First-principles data

Task: estimate the r²SCAN+rVV10 result for LiVF3 (space group Fddd).
Answer: computed band gap 3.04 eV

Q: What does DFT-HSE06 give for Pb2ZrTiO6 (space group P4mm)?
A: The computed band gap is 3.46 eV.

Q: What does DFT-HSE06 give for Rb2AuBi (space group Cmcm)?
A: The computed band gap is 1.49 eV.

Q: What does DFT-r2SCAN give for Eu2SO4F2 (space group C2)?
A: The computed band gap is 0.91 eV.

Task: estimate the an optimally tuned hybrid result for BeLiPO4 (space group Pna2_1).
Answer: computed band gap 10.72 eV

Q: What does DFT-HSE06 give for ZrOS (space group R-3m)?
A: The computed band gap is 3.25 eV.

Q: What does r²SCAN+U give for MnS2O7 (space group C2)?
A: The computed band gap is 5.22 eV.

Task: estimate the HSE06 with spin-orbit coupling result for SnLa2Te3 (space group P-4m2).
Answer: computed band gap 0.00 eV

Q: What does HSEsol give for ZrAg4S4 (space group I-42m)?
A: The computed band gap is 2.17 eV.

Task: estimate the DFT-r2SCAN result for SnZnNiMg (space group F-43m).
Answer: computed band gap 0.00 eV

Task: estimate the DFT-r2SCAN result for Ni3Ta2 (space group I4/mmm).
Answer: computed band gap 0.00 eV

Q: What does r²SCAN+U give for Cr2FeCsO8 (space group P-3)?
A: The computed band gap is 2.30 eV.

Task: estimate the DFT-HSE06 result for LuAsO3 (space group P21/m).
Answer: computed band gap 3.73 eV

Q: What does DFT-HSE06 give for HgSiO2 (space group P6/mmm)?
A: The computed band gap is 0.00 eV.

Task: estimate the DFT-r2SCAN result for Mn2SrP2F (space group I4/mmm).
Answer: computed band gap 0.00 eV

Q: What does DFT-r2SCAN give for Cr2S3 (space group R3)?
A: The computed band gap is 0.91 eV.
In the lab, Cr2S3 (phase not stated) shows a band gap of 0.9 eV (n-type).

Task: estimate the r²SCAN+rVV10 result for K2As3 (space group Fmmm).
Answer: computed band gap 0.60 eV

Q: What does DFT-HSE06 give for Sn3Br2Cl4 (space group Amm2)?
A: The computed band gap is 3.40 eV.

Task: estimate the r²SCAN+rVV10 result for LuCrSe3 (space group Pnma).
Answer: computed band gap 0.60 eV

Q: What does DD-r²SCANH give for NaCaSiO3(OH) (space group P21)?
A: The computed band gap is 8.53 eV.

Task: estimate the DFT-HSE06 result for TaLuN3 (space group Pbam).
Answer: computed band gap 1.98 eV

Task: estimate the r²SCAN+U+rVV10 result for MnCoTl2Cl6 (space group P4/mmm).
Answer: computed band gap 3.05 eV

Q: What does DFT-HSE06 give for SnLuNa3O5 (space group C2/m)?
A: The computed band gap is 4.39 eV.

Task: estimate the HSEsol result for BaNa2SbH (space group P4/mbm).
Answer: computed band gap 0.36 eV